DFT results

At the r2SCAN meta-GGA level, Ce1 K2 O6 Te1 (space group Fm-3m) shows a mean atomic volume of 14 Å3/atom. According to r2SCAN+U, Ba5V5O14 (space group P1) has a saturation magnetic polarisation Js of 0.24 T and a spin polarization at the Fermi level of 100 %. At the r2SCAN meta-GGA level, LaAg3Au (space group P21/m) shows a g(EF) of 0.55 per eV per atom. According to r2SCAN meta-GGA, Ge3 La2 Si1 Zn4 (space group P-4m2) has a formation energy per atom of -0.5 eV atom⁻¹. At the r2SCAN+rVV10 level, C18H28N2O2 (space group P-1) shows a shear modulus μ of 6.1 GPa, a tensile modulus of 15.8 GPa, a Poisson ratio (ν) of 0.29, a crystal density of 1.30 g/cc, an incompressibility K of 11.6 GPa and an elastic anisotropy index Aᵁ of 2.3. According to r2SCAN meta-GGA, Co3 H4 Mn1 (space group Pm-3m) has a number of electrons in occupied 3d states per Mn atom of 5.8, a centroid of the occupied Mn 3d PDOS (EF = 0) of -2.84 eV, a number of electrons in occupied 3d states per Co atom of 7.9, a centroid of the occupied Co 3d PDOS (EF = 0) of -2.18 eV, a number of electrons in occupied 1s states per H atom of 1.2 and a centroid of the occupied H 1s PDOS (EF = 0) of -8.12 eV. At the r2SCAN+SOC level, Cs1 H2 Se2 Tl1 (space group I4/m) shows an energy separation of the spin-split valence bands of 0.00 meV, a spin-splitting parameter α of the valence band of 0.00 eV Å, a magnitude of the conduction-band spin splitting of 0.00 meV and a spin-splitting parameter α of the conduction band of 0.00 eV Å. At the r2SCAN meta-GGA level, Ni3 Y1 Zn2 (space group Cmmm) shows a mean atomic volume of 14 Å3/atom.